When SiS in Cmc2$_1$ is calculated with DFT (LDA), the DOS within ~0.2 eV of E$_F$ is 0.038 states/eV per atom.